First-principles data

Crystal & Symmetry & System & Method & Remark & Result \\
\hline
SF4 adsorbed on α-cristobalite SiO2(101) with 4.9 single silanols per nm² & - & coverage 0.61 per nm², intact & RPBE-D3//r2SCAN+rVV10 & the same calculation in r2SCAN+rVV10 missed its lab check & E_slab+ads − E_slab − E_ads,free -0.36 eV \\
oxygen vacancy (V_O) in low-density amorphous InGaZnO4 (ρ = 4.75 g/cm³) & - & mean over samples & hybrid DFT (HSE06) & a learned potential made the glass; not checked against measurements; the RPA puts such levels lower in energy & +2/0 transition level depth below the conduction band edge, from the global-minimum site of each charge state 0.19 eV \\
elemental silicon & - & defect pair of nitrogen in an interstitial position and sulfur on a lattice site, charge +1, Cs symmetry & DFT (r2SCAN) & - & mean N–Si distance over 3 neighbors of the defect N atom in a 64-site cell with one k-point 1.731 Å; mean S–Si distance over 3 neighbors of the defect S atom in a 64-site cell with one k-point 2.320 Å; net spin magnetic moment 0 μB \\
Mo(110)-(2×1) with 0.5 ML of O in threefold hollow sites & - & surface Mo atom (bonded to 2 O, H and 10 Mo; 1.1 Å below the adsorbate-free surface's top heavy atom; one of 2 alike) beside the adsorbed product of the step H2 → H* + H* (H2 dissociates at a bond to H), coverage 0.89 per nm² & PBEsol ΔSCF on r2SCAN+rVV10 geometries & the product may have lower forms & binding energy E_b of the molybdenum 3d5/2 level with respect to the Fermi energy after calibration to one experimental line 228.24 eV; Mo 3d5/2 binding energy shift relative to the substrate peak 0.34 eV \\
antipolar orthorhombic Pbca HfO2 & - & clamped to the polar phase's (101) plane at -2% biaxial strain, in its own lowest orientation & DFT-PBEsol & not checked against measurements & shortest pseudocubic lattice parameter 4.917 Å; intermediate pseudocubic lattice parameter 5.032 Å; longest pseudocubic lattice constant 5.211 Å \\
pair of neutral Se and Zr atoms in vacuum & - & lowest electronic state found, relative to the separate atoms & scalar-relativistic r2SCAN & not checked against measurements & interaction energy ΔE_int at 0.7 Å 651.4 eV; interaction energy ΔE_int at 0.8 Å 400.0 eV; interaction energy ΔE_int at 0.9 Å 257.3 eV \\
layered hexagonal AlN alloyed with Sc (41.7% of the cation sublattice), flat layers imposed & - & clamped to the wurtzite phase's (0001) plane at +2% biaxial strain, one quasi-random Al28Sc20N48 cell & DFT-PBEsol & not checked against measurements & a-axis lattice parameter 3.385 Å; c-axis length 4.377 Å \\
interfacial Si dangling bond (C₃ back-bonds) at nitrided SiO2 on polar 4H-SiC & - & 0.7 Å into the 4H-SiC from interface 1, the Si face, (0001), of 4H-SiC against nitrided SiO2, total charge 0, reaction: Si• + HF → Si-F + H & r2SCAN+rVV10 & one path at one site in one model; the reactants have a lower arrangement; the products have a lower arrangement; not checked against measurements & energy of the final state relative to the initial state -0.11 eV \\
bare (0001)-oriented Ru & - & band of the symmetric N-C stretch of CH3 bonded to N (mixed with the rock of CH3 bonded to N; one mode per cell) at the reacting site before the step NMe2* + H* → HNMe2 (earlier: HNMe2 dissociates at a bond to H), 1.0 nm² cell & rev-vdW-DF2 & such values missed their lab check in r2SCAN+rVV10 & harmonic frequency ω 902 cm^-1 \\
adsorbate-free Ir (111) facet & - & O atom (bonded to S) of intact adsorbed SO2, coverage 0.98 per nm² & RPBE ΔSCF on r2SCAN+rVV10 geometries & - & binding energy E_b of the oxygen 1s level with respect to the Fermi energy after calibration to one experimental line 530.04 eV \\
SiF4 adsorbed on OH-terminated 4H-SiC(0001), with one OH on each top Si atom & - & coverage 1.02 per nm², intact & r2SCAN+rVV10 & an idealized termination & smallest H-acceptor separation among surface-donated O-H···F hydrogen bonds 2.11 Å; largest change in Si-F bond length on adsorption 0.004 Å \\
β-Si3N4(0001) surface with 6.0 NH2 and 6.0 NH groups per nm² & - & N atom (in Cl3H3MoN2; bonded to H, N and Mo) of the adsorbed product of the step N-MoCl4* + N2H4 → N-MoCl3(NHNH2)* + HCl (earlier: MoCl5 binds at N-H and loses Cl as HCl), coverage 0.67 per nm² & r2SCAN on r2SCAN+rVV10 geometries & the product may have lower forms & ground-state QTAIM charge of N -0.84 e; Bader charge of N with the core hole (hole charge included) -0.90 e; gain in QTAIM electron population of the adsorbate due to the core hole (exaggerates the charge transfer) 0.27 \\
metallic silver & Fm-3m & Ag-site Sc at the (111) ISF & r2SCAN (VASP) & - & relaxation volume far from the fault 3.8 Å3 \\
acetylacetone (enol) adsorbed on hydroxylated β-Ga2O3(010), with 5.8 terminal OH and 5.8 bridging OH per nm² & - & coverage 0.73 per nm², intact & RPBE-D3//r2SCAN+rVV10 & not checked against measurements; at best metastable, as a reacted form is lower in r2SCAN+rVV10 & E_slab+ads − E_slab − E_ads,free -0.83 eV \\
bare (0001) face of cobalt & - & reaction Zr(NMe2)4 → Zr(NMe2)3* + NMe2* (Zr(NMe2)4 = tetrakis(dimethylamido)zirconium), 0.84 nm² cell, gas at 10 Pa & transition-state theory on r2SCAN+rVV10 & this method missed its lab check on sticking probabilities; crowded by its periodic images; the product can fall back, so it assumes a further step that takes 1 s & log10 of the site-normalized net reaction rate in s⁻¹ at 150 °C, with competing channels neglected -1.3; log10 of the site-normalized net reaction rate in s⁻¹ at 250 °C, with competing channels neglected -1.0; log10 of the site-normalized net reaction rate in s⁻¹ at 350 °C, with competing channels neglected -0.8; log10 of the site-normalized net reaction rate in s⁻¹ at 450 °C, with competing channels neglected -1.0 \\